First-principles data

| Compound | Space group | System | Functional | Remark | Result |
|---|---|---|---|---|---|
| HfTi2Si2 | P4/mbm | neutral Ti vacancy, 30-atom cell, from the pure elements | HSE06 | doubtful: it includes the strain energy of another functional's geometry | formation energy 3.91 eV |
| orthorhombic ZrPbF₆ | Cmme, No. 67 | (110) face, 6.2 Å film | HSE06 | - | calculated E_gap 6.85 eV |
| rhombohedral LaLiNaKI₆ | R3, No. 146 | - | PBEsol | - | crystallographic density Dx 4.042 g/cc; avg. NN distance rNN 3.071 Å; unit-cell edge length a 7.925 Å; cell parameter along the c axis 21.97 Å; mean bond length at the Na site for 6-fold coordination 3.212 Å; mean bond length at the Li site for 6-fold coordination 3.003 Å |
| tetragonal SnAl₂Ag₉ | P4/mmm, No. 123 | V_Ag⁰ defect (site 1 of 4), 24-atom cell | HSE06 | - | N(E) within ~0.4 eV of EF 0.283 states/eV per atom |
| orthorhombic GaAg₄Au | Amm2, No. 38 | Al_Ga defect, 1 in 6 | PBEsol | - | N(E) within ~0.4 eV of EF 0.263 states/eV per atom |
| SrCu2O3 | Cmmm | Sc substituting for Cu, 1 in 12 | BEEF-vdW | doubtful: it includes the strain energy of another functional's geometry | substitutional energy -5.78 eV |
| trigonal Al₂In₃Sc₃N₈ | P3m1, No. 156 | Co_Al defect (site 2 of 2), 1 in 4 | r2SCAN | doubtful: the run may have ended in a false, metastable or unconverged electronic or spin state | calculated largest eigenvalue gap in the neighborhood of the Fermi level 0.744 eV; calculated energy of the lowest unoccupied state relative to the highest occupied state 0.000 eV |
| orthorhombic Sn₂Al₂La₃ | Immm, No. 71 | (100) face, 11.0 Å film | HSEsol | - | electron work function 3.61 eV |
| trigonal GaAg₇Au₃ | P3, No. 143 | Cd_Ag defect (next to 7 Ag, 2 Au and 2 Ga), 1 in 21 | OFR2 | - | N(E) within ~0.4 eV of EF 0.300 states/eV per atom |
| hexagonal V₄GeSiN₂ | P6̄m2, No. 187 | - | PET-OMat-S (machine-learned potential) | - | elastic stiffness c44 128.0 GPa; VRH Poisson's ratio 0.280; isotropic aggregate VP 7.291 km/s; transverse acoustic velocity vT in polycrystalline form 4.027 km/s; θD from the mean sound velocity 591.5 K |
| trigonal Cu₂Ag₇ | P3̄m1, No. 164 | (101̄0) face, 9.8 Å film | HISS | doubtful: it includes the strain energy of another functional's geometry | surface energy per unit area 0.94 J m-2 |
| tetragonal NbTi₂Sb | P4/mmm, No. 123 | (110) face, 9.7 Å film | r2SCAN | - | N(E) within ~0.2 eV of EF 0.880 states/eV per atom |